Simulation summary

Within hybrid DFT (HSE06), S at the C position adjacent to antisite C on the Si sublattice (S_C–C_Si) in 4H-silicon carbide (4H polytype, C(h) and Si(k) sites, q = +1, S = 1/2, symmetry ~Cs) is found to have a combined contribution of all carbon atoms to the net spin magnetisation of 0.71 electrons, a combined contribution of all sulfur atoms to the net spin magnetisation of 0.04 electrons and a combined contribution of all silicon atoms to the net spin magnetisation of 0.25 electrons.